[DFT-PBEsol] CuInSe3SnTe (space group P1), +2.4% uniaxial strain along [010], other dimensions held: calculated band gap = 0.18 eV
[hybrid DFT (HSE06)] Fe3MnSi4 (space group R3): calculated band gap = 0.00 eV
[DFT-PBEsol] AsB6P5 (space group Cm), +3.38% shear strain between [001] and [010]: calculated band gap = 0.72 eV
[optB88-vdW] Ge (space group P4_32_12), +0.5% biaxial strain in the (001) plane: calculated band gap = 0.41 eV